Calculations on C$_{12}$H$_{14}$O$_{5}$S in P$\bar{1}$ with r2SCAN+rVV10 yield a DOS effective mass m$_{d}$* of the conduction band of 7.2 m₀, an effective density of states for electrons at T = 300 K of 4.8e+20 cm⁻³, an energy separation between the two lowest conduction bands of 0.12 eV, an effective hole mass of 7.4 m₀, a hole density-of-states effective mass of 7.1 m₀ and an effective valence band density of states (300 K) of 4.8e+20 cm⁻³.

Calculations on Li$_{2}$Sr$_{4}$Al$_{2}$Ta$_{2}$ON$_{8}$ in P2$_{1}$/c with r2SCAN yield a DOS effective mass m$_{d}$* of the conduction band of 0.49 m₀, an effective density of states for electrons at T = 300 K of 8.7e+18 cm⁻³, an energy separation between the two lowest conduction bands of 0.35 eV, an effective hole mass of 2.4 m₀, a hole density-of-states effective mass of 2.4 m₀ and an effective valence band density of states (300 K) of 9.4e+19 cm⁻³.